First-principles data

We ran r2SCAN with semicore states on an O atom (bonded to 3 Ga at 1.89 to 1.94 Å) in non-crystalline In-Ga oxide of metal composition In:Ga = 1:1 (quenched structure 1, no defects) (remark: such values missed their lab check; a learned potential made the glass) and found that its ¹⁷O quadrupolar coupling constant C_Q is 6.71 MHz.
We ran transition-state theory on r2SCAN+rVV10 on the reaction Mo(MeCp)(CO)2(NO) → O* + C8H7MoNO2* (Mo(MeCp)(CO)2(NO) = dicarbonyl(methylcyclopentadienyl)(nitrosyl)molybdenum) at a full inhibitor layer of butanethiol (bound by BuSH → C4H9S* + ½ H2; 5.9 per nm²), less one molecule per cell, on clean molybdenum (110) surface (lateral cell area 1.54 nm², under 10 Pa of gas) (remark: not checked against measurements; from a constrained structure, not a true saddle; the inhibitors move aside, over an unknown barrier; the rate leaves out the wait in a deeper state, so may be far too fast; the top may be a constrained point on the way into the layer; with estimated vibrations) and found that its Arrhenius activation energy at 250 °C, relative to the adsorbed state is 1.07 eV, its log10(ν / s⁻¹) of the reaction out of the adsorbed state at 250 °C is 12.1, its log10 of the first-order rate constant for reaction of the adsorbed species, in s⁻¹, at 250 °C is 1.8, its log10 of the reverse rate constant in s⁻¹ at 250 °C is -35.1 and its log10 of the reactive sticking probability at 250 °C is -11.3.
When the reaction HF(g) → HF(surface, split or whole) on Si(100)-(2×1) surface with every dimer terminated by one H per atom, loaded with 0.8 HF/nm² (simulation cell with a 1.18 nm² cross-section parallel to the surface) is calculated with r2SCAN+rVV10 (remark: this method missed its lab check on metals; a rebuilt layer, which a real surface needn't reach), the ΔEr averaged over coverage from 0 to this value is -1.25 eV.
When the reaction O-[C3H9Si]* + Ru(EtCp)2 → O-Ru(EtCp)* + [C3H9Si]EtCp (Ru(EtCp)2 = bis(ethylcyclopentadienyl)ruthenium) at a full inhibitor layer of (diethylamino)trimethylsilane (bound by SiMe3(NEt2) + H* → SiC3H9* + C4H11N; 2.8 per nm²) on amorphous SiO2 with 4.1 OH per nm² (1.45 nm² cell, gas at 10 Pa) is calculated with transition-state theory on rev-vdW-DF2//r2SCAN+rVV10 (remark: not checked against measurements; a structure isn't fully relaxed; from a constrained structure, not a true saddle; one patch of a glass that a learned potential made; the slab has a lower form; with estimated vibrations), the Arrhenius activation energy at 250 °C, relative to the adsorbed state is 2.84 eV, the log10 of the first-order rate constant for reaction of the adsorbed species, in s⁻¹, at 250 °C is -16.3 and the log10 of the reactive sticking probability at 250 °C is -30.5.
We ran r2SCAN on Ta on Ti's site in amorphous Ti47N33O20 (mean over sites) (remark: a learned potential made the glass) and found that its atoms-in-molecules (AIM) charge on Ta is 1.86 e, its Bader volume of Ta is 12.1 Å^3, its magnetic moment on Ta is 0.0 Bohr magnetons and its NN distance around Ta is 2.07 Å.
When the reaction Si-C + NH3 → Si-NH2 + H-C of one molecule with one Si-C bond in CH2-bridged OSG (SiCOH) with CH2 at 25% of the bridging sites (modeled as Si32C16O48H32) (at one 1.88 Å Si–C linkage selected for a low-energy saddle point, target Si bonded to 1 O and 3 C, leaving C to 2 H and 2 Si, with Si–C–X angles of 103°, 112° and 120°) is calculated with r2SCAN+rVV10 (remark: barely checked against measurements; the glass is a bond-switching model; probably about 0.2 eV too low, to judge by coupled cluster on molecules), the energy of the transition state with respect to the separated reactants (free molecule and glass) is 1.55 eV and the reaction barrier measured from the molecule's most stable state beside the bond is 0.75 eV.
When tetrakis(tert-butoxo)hafnium adsorbed on a full inhibitor layer of bis(dimethylamino)dimethylsilane (bound by SiMe2(NMe2)2 + H* → SiC4H12N* + C2H7N; 1.7 per nm²) on a-HfO2 (6.7 OH/nm²) (cell footprint 1.19 nm²) is calculated with transition-state theory on ωB97M-V//r2SCAN+rVV10 (remark: not checked against measurements; crowded by its periodic images; one patch of a glass that a learned potential made; with estimated vibrations), the Arrhenius activation energy of molecular desorption at 250 °C is 1.26 eV, the log10 k_des (k_des in s⁻¹) for desorption of the intact molecule at 150 °C is 5.8, the log10 k_des (k_des in s⁻¹) for desorption of the intact molecule at 250 °C is 8.7 and the log10 k_des (k_des in s⁻¹) for desorption of the intact molecule at 350 °C is 10.6.
We ran r2SCAN on an O atom (bonded to 1 Ga and 2 Zn at 1.85 to 2.07 Å) in amorphous InGaZnO4 (cooled at 3 K/ps) (defect-free, quenched sample 5) (remark: such values missed their lab check; a learned potential made the glass) and found that its ¹⁷O quadrupolar coupling constant C_Q is 4.73 MHz and its electric-field-gradient (EFG) asymmetry η is 0.33.
We ran r2SCAN-D4/SMD//B3LYP-D4 on the SiH(OH)-Si + H2O2 reaction (aqueous Si-Si oxidation, Si(100) modeled as an edge of the H-terminated Si10 cage) (3 additional explicit water molecules, 1 M etchant, stepwise oxidation) (remark: this method missed its lab check; the change with temperature is unreliable) and found that its lg(k/s⁻¹) per bond from Eyring theory at 80 °C and c(etchant) = 1 mol/L is 2.0.
When an O atom (neighbours In at 2.15 Å (which has 4 O), In at 2.17 Å (6 O), In at 2.17 Å (5 O), In at 2.22 Å (5 O); 3.5 Å from the defect) at an O vacancy (charge +1; the missing O was bonded to 2 In and 1 Zn; nearest metals Zn at 2.0 Å, In at 2.0 Å, In at 2.0 Å, In at 3.6 Å and Zn at 3.6 Å) in amorphous In-Zn oxide (In:Zn = 2:1) is calculated with HSE06 on r2SCAN geometries (remark: not checked against measurements; a learned potential made the glass; the structure isn't a minimum in HSE06; it may ionize in a larger cell; this form is never the stable one in HSE06), the ¹⁷O isotropic hyperfine coupling constant is -42.0 MHz, the principal value of A(¹⁷O) with the smallest magnitude is -33.2 MHz, the intermediate-magnitude ¹⁷O A-tensor principal component is -33.4 MHz and the largest-magnitude principal value of the ¹⁷O hyperfine tensor is -59.4 MHz.
When C on the O site (C_O) in ordered Hf0.5Zr0.5O2 (Cmmm) (4g site, 1 × Hf + 2 × Zr at avg. 2.10 Å) is calculated with r2SCAN with HSE06 band edges (remark: such peaks were too low in GaN), the PL peak position for radiative electron capture by the 0 charge state is 1.76 eV.
When NH3* + O* -> NH2* + OH* on Ir (211) is calculated with RPBE//rev-vdW-DF2 (remark: not checked against measurements), the reaction energy for separately adsorbed reactants and products is -0.26 eV.
We ran HSE06 on r2SCAN geometries on a Zn atom (neighbours O at 1.93, 1.94 and 2.11 Å; nearest metal In at 3.00 Å; 1.89 Å from the defect) at an O vacancy (charge +1; the missing O was bonded to 2 In, 1 Ga and 1 Zn; nearest metals Ga at 1.8 Å, Zn at 1.9 Å, In at 2.7 Å, In at 2.7 Å and Zn at 3.3 Å) in amorphous In-Ga-Zn oxide (In:Ga:Zn = 2:1:2) (remark: not checked against measurements; a learned potential made the glass; the isotropic part lacks core polarization; this form is never the stable one in HSE06) and found that its ⁶⁷Zn isotropic hf coupling is 212 MHz, its principal value of A(⁶⁷Zn) with the smallest magnitude is 204 MHz, its intermediate-magnitude principal component of the zinc-67 hyperfine interaction is 204 MHz and its ⁶⁷Zn hyperfine principal value (largest in magnitude) is 228 MHz.
When the reaction [C4H10N]H* + RuO4 → [C4H10N]ORuO2(OH)* at a full inhibitor layer of butylamine (bound by BuNH2 → C4H11N*; 1.7 per nm²) on a-Si3N4 with an areal density of 4.3 per nm² for NH2 and 4.3 per nm² for NH (lateral cell area 1.16 nm², under 10 Pa of gas) is calculated with transition-state theory on HSE06-D3(BJ)//r2SCAN+rVV10 (remark: not checked against measurements; its edge-sharing tetrahedra may be unusually reactive; its electronic state is in doubt; one patch of a glass that a learned potential made; the adsorbed precursor is ionized, so this holds only at about one per cell; the slab has a lower form; with estimated vibrations), the Arrhenius activation energy at 250 °C, relative to the adsorbed state is 0.88 eV and the log10 of the first-order rate constant for reaction of the adsorbed species, in s⁻¹, at 250 °C is 2.8.
We ran PBEsol on r2SCAN geometries on substitutional Zr solute on the Ru site at a coherent (111) twin boundary in Ru (ruthenium metal) (Fm-3m) (remark: not checked against measurements) and found that its ΔE_seg (site adjacent to the fault plane, nearest position, negative = segregation favored) is 0.245 eV and its segregation energy at the lowest-energy site near the fault (negative = bound) is -0.099 eV.
We ran ωB97M-V/SMD//B3LYP-D4 with no outer waters on the aqueous conversion of [Mn(SO4)(H2O)5] (octahedral, sextet, ligand bound by 1 sulfuryl O) to [Mn(SO4)(H2O)4] (octahedral, sextet, ligand bound by 2 sulfuryl O) (balanced by liquid water; ligand, in any protonation state: sulfate) (remark: not checked against measurements) and found that its standard Gibbs energy change at 25 °C is 7.6 kJ/mol.
We ran PBEsol on r2SCAN geometries on Li diffusing by the vacancy mechanism in WSi2 (tungsten disilicide) (I4/mmm) (substitutional on the Si site, paired with V_Si) (remark: not checked against measurements; may not be converged with the cell's size) and found that its binding energy of the solute–vacancy pair (positive values mean binding) is -0.43 eV.
We ran PBEsol on the band of the O-Si stretch of SiH2 bonded to Cl and O (one mode per cell) at the reacting site after the step O-H* + SiH2Cl2 → O-SiH2Cl* + HCl on hydroxylated α-Al2O3(0001), with 15.3 bridging OH per nm² (1.4 nm² cell) (remark: the product may have lower forms) and found that its average length of the bonds undergoing the stretching vibration is 1.623 Å.
We ran ωB97M-V/SMD//B3LYP-D4 on H3PO4-assisted hydrolysis of the Si–N bond in the SiCN cluster model Si(NH2)3-N(CH3)SiH3 in aqueous solution (explicit solvation by 3 further H2O, 1 mol dm⁻³ etchant, by an associative mechanism) (remark: this method missed its lab check) and found that its Gibbs free energy of the reactant complex relative to the separated reactants at 25 °C is -21.3 kJ/mol, its free-energy difference at 25 °C (first intermediate, an adduct, minus separated reactants) is -29.6 kJ/mol, its TS2 free energy vs. free reactants (2 H transfers, 25 °C) is -14.3 kJ/mol, its relative free energy at 25 °C of the adduct formed as the second intermediate, with the sum of the isolated reactants set to zero is -67.3 kJ/mol, its Gibbs energy ΔG of transition state 3 (involving 2 hydrogen transfers) at 25 °C referenced to the reactants at infinite separation is -24.9 kJ/mol and its ΔG(INT3, adduct) vs. separated reactants at 25 °C is -33.3 kJ/mol.
We ran r2SCAN on r2SCAN+rVV10 geometries on an S atom (bonded to H and C, and to 2 W of the surface) of intact adsorbed PhSH on adsorbate-free W(110) (adsorbed at a surface density of 0.88 × 10¹⁴ per cm²) (remark: at best metastable, as a reacted form is lower) and found that its net Bader charge of the sulfur atom in the ground state is -0.23 e, its Bader charge on S in the core-hole state, including the charge of the hole is -0.37 e and its Bader electron gain ΔN of the adsorbate in response to core ionization (overestimates the transferred charge) is 0.86.
When gaseous RuI(CO) (name: carbonyliodoruthenium) is calculated with binary-encounter-Bethe (BEB) theory on Hartree-Fock orbitals with an ωB97M-V threshold (remark: not checked against measurements; Hartree-Fock's electronic state may differ from DFT's; a ground state's spin is unsure), the total electron impact ionisation cross-section at 10 eV is 0.659 Å², the total electron impact ionisation cross-section at 12 eV is 2.00 Å², the total electron impact ionisation cross-section at 15 eV is 4.04 Å², the total electron impact ionisation cross-section at 20 eV is 6.80 Å², the total electron impact ionisation cross-section at 30 eV is 10.4 Å² and the total electron impact ionisation cross-section at 50 eV is 12.7 Å².
We ran ωB97M-V//ωB97X-D3(BJ) on gaseous IrO2Br2 (name: dibromodioxoiridium) (remark: not checked against measurements) and found that its E(neutral) − E(anion) with both at the neutral equilibrium geometry is 3.15 eV and its E(neutral) − E(anion) at the anion's equilibrium geometry is 5.32 eV.
We ran TASK on an O vacancy near the interface of amorphous Al2O3 on amorphous In3GaZn2O8 (0.4 Å into the amorphous In3GaZn2O8 from interface 1) (remark: one site in one model; a metastable level in HSE06; the glass itself may hold the carrier; the same calculation in HSE06 missed its lab check) and found that its +1/0 trap level above the valence band edge of amorphous In3GaZn2O8 is 1.30 eV.
We ran HISS on V_Si near the interface of a pseudomorphic Si0.5Ge0.5 epilayer on Si(001) (0.7 Å into Si0.5Ge0.5 from interface no. 1, site having 2 Ge and 2 Si atoms as bonding partners) (remark: one site in one model; the same calculation in HSE06 missed its lab check) and found that its effective correlation energy U_eff at charge state -1 is 0.38 eV.